First-principles data

Within r2SCAN+D3(BJ), Ga4Al4TeSe7 in P3m1, No. 156 (+1% uniaxial strain parallel to [11-20]) is found to have an energy relative to the unstrained structure of 0.706 meV/atom and an axial stress under uniaxial loading (tensile positive) of 0.885 GPa.

V2Pt3Zn in P4/mmm (-0.75% uniaxial strain along [001]) was studied in r2SCAN, where its mean strain normal to the load axis equals 0.215 %.